{"formula": "CaCrTeO6(0001)", "sg": "P-31c", "case": "terminated by a half-occupied layer of Ca over 3 O, from the bulk band edges", "xc": "HSE", "ionization potential [eV]": 5.98}
{"formula": "Ca4Al2Si2O11", "sg": "C2", "case": "neutral missing oxygen atom, O-rich chemical potential, lattice site 4c, frac. coords. [0.17, 0.95, 0.52]", "xc": "r²SCAN", "unrelaxed formation energy [eV]": 6.12, "change of net moment [μB]": 0.0}